## individual Hf atom on a free-standing 1H-MoS2 membrane with a defect cut from its upper face by removing one Mo and three S atoms bonded to it
r2SCAN+rVV10 results
remark: not checked against measurements; the atom falls into the opening, which then holds it; a hop in from further out wasn't calculated; leaving the opening costs more
Eb(top→bottom) through the sheet, referenced to the landing site: 0.00 eV
ΔE‡ for upward passage through the sheet, relative to the landing site on the lower face: 0.00 eV

## one Pt atom on free-standing monolayer 1T-PtSe2 with one Pt vacancy
rev-vdW-DF2 on r2SCAN+rVV10 geometries results
remark: not checked against measurements; a trap on the path costs more to leave; from below, a trap on the path costs more to leave
Eb(top→bottom) through the sheet, referenced to the landing site: 0.08 eV
ΔE‡ for upward passage through the sheet, relative to the landing site on the lower face: 2.28 eV